Simulation summary

| crystal | space group | case | theory | remark | result |
|---|---|---|---|---|---|
| Pb2SiGe2 | Cm | - | mBEEF | - | density of states N(E) averaged over approximately E<sub>F</sub> ± 0.2 eV 0.126 states/eV per atom |
| In6N5As | P31m | -2.4% uniaxial strain along [11-20] | DFT (PBEsol) | - | strain energy per atom 3.908 meV per atom; uniaxial stress σ (positive in tension) -2.963 GPa |
| monoclinic SrCaFeN<sub>2</sub> | C2/m | -2.25% [100] uniaxial strain | HSE06 hybrid DFT | - | unit cell dimension a 11.60 Å; unit-cell parameter b 5.005 Å; c 7.511 Å; density 3.943 g/cc; average nearest-neighbor distance 2.125 Å; shortest N–X distance (X in the first shell) 1.889 Å |
| tetragonal KCu<sub>4</sub>S<sub>3</sub> | P4/mmm | -2% (001) biaxial strain | r2SCAN meta-GGA | - | density of states N(E) averaged over approximately E<sub>F</sub> ± 0.2 eV 0.440 states/eV per atom |
| PtNi5 | P-62m | - | SevenNet-0 (machine-learned potential) | - | volume per atom 11.7 Å^3/atom |
| orthorhombic MoPt<sub>2</sub> | Immm | -1% (010) biaxial strain | r2SCAN+SOC | - | density of states N(E) averaged over approximately E<sub>F</sub> ± 0.2 eV 0.594 states/eV per atom; mean Fermi velocity ⟨v<sub>F</sub>⟩ 5.305 10⁵ m/s |
| Y3Zn4Al2 | C2/m | - | HSE06 hybrid DFT | - | volume per atom 20.8 Å^3/atom |
| RbNaCu4Cl4I2 | Pm | - | PET-MAD-S 1.6 (machine-learned potential) | - | volume per atom 25.9 Å^3/atom |
| NiGe2 | Cmce | +2% biaxial strain in the (010) plane, other dimensions held | DFT (PBEsol) | doubtful | strain energy per atom 10.19 meV per atom |
| Rb2Sb2SSe3 | P1 | - | DFT (PBEsol) | - | bulk modulus B 14 GPa |
| monoclinic Lu<sub>2</sub>Cr<sub>2</sub>C<sub>3</sub> | C2/m | +1.6% (100) biaxial strain | DFT (PBEsol) | - | strain energy per atom 4.512 meV per atom; average in-plane stress (σ<sub>xx</sub> + σ<sub>yy</sub>)/2 (tensile > 0) 3.574 GPa |
| monoclinic Cr<sub>2</sub>ZrS<sub>4</sub> | C2/m | without spin polarization | DFT (PBEsol) | - | density of states N(E) averaged over approximately E<sub>F</sub> ± 0.4 eV 0.721 states/eV per atom; energy relative to the FM-initialized state 99.75 meV per Cr atom |
| tetragonal Sc<sub>5</sub>IrIn<sub>4</sub> | P4/mmm | -1% (001) biaxial strain | DFT (PBEsol) | - | power reflection coefficient at 589 nm 53.23 %; n at 589 nm 3.150; 589 nm extinction coefficient 3.118; n at 193 nm 0.761; 193 nm extinction coefficient 2.349 |
| Co2NiCu | P4mm | - | PET-OMat-S (machine-learned potential) | - | volume per atom 11.1 Å^3/atom |
| monoclinic Ag<sub>10</sub>AlCd | C2/m | - | r2SCAN meta-GGA | - | shortest Cd–X distance (X in the first shell) 2.915 Å; first-shell Cd bond distance (max.) 2.967 Å |
| cubic CoO | Fm-3m | - | PBEsol+SOC | not the ground state | net magnetization 1.33 μB/atom |